Simulation summary

Q: What does r2SCAN give for La2IrZn7 (space group P-4m2)?
A: The mean Bader basin volume (La) is 22.6 Å³, the mean Bader basin volume (Ir) is 24.3 Å³ and the mean Bader basin volume (Zn) is 17.3 Å³.